Calculated properties

crystal  symmetry  functional  remark  ΔE_f [eV atom⁻¹]
NiPt₁₂Re₃  #123  HSE06  doubtful  -0.1